Simulation summary

## short-circuited Ru(0001)/Pca2_1-ZrO2(111)/Ru(0001) heterostructure, 6 cation planes thick, hcp Ru strained to fit the film, abrupt single-domain model, polarization counted from cubic fluorite, with 1 O removed for each outermost cation at its top interface, polarized toward the top interface
RPBE on r2SCAN+rVV10 geometries results
remark: not checked against measurements; includes any change in the interface's reconstruction
reduction energy of the stoichiometric interface (relative to O2 at 0 K, uncorrected): 3.48 eV per O removed